First-principles data

Formula, Space group, System, Functional, Remark, W–P stretching force constant for the 4 nearest P neighbors [eV/Å²]
zinc-blende BP, No. 216, "substitutional tungsten impurity at the boron site, charge-neutral, 1 unpaired spin", HSE06, "rough, as its electronic state depends on the k-points; the force constants are rough", 20.6